| Compound | Space group | Case | Functional | Remark | Surface energy [J/m²] |
|---|---|---|---|---|---|
| wurtzite AlAs | P6_3mc, No. 186 | (10-10) facet | r2SCAN | - | 0.76 |
| TiWPd6 | P6_3/mmc, No. 194 | (20-21) facet | r2SCAN | - | 1.91 |
| tetragonal scheelite BiVO4 | I41/a | (001) surface | r2SCAN+U | - | 0.43 |
| Sr10Ca2Al14O32Te | I-4, No. 82 | (110) facet | r2SCAN | may be polar | 1.20 |
| Zn3BeSe4 | P-43m, No. 215 | (211) facet | r2SCAN | - | 0.66 |
| Ba3GeO5 | P4/ncc, No. 130 | (101) facet | r2SCAN | - | 0.74 |
| Ga7RhO12 | P-1, No. 2 | (110) facet | r2SCAN | - | 0.79 |
| Mn5FeCo6 | Cmmm, No. 65 | (150) facet | r2SCAN | - | 2.34 |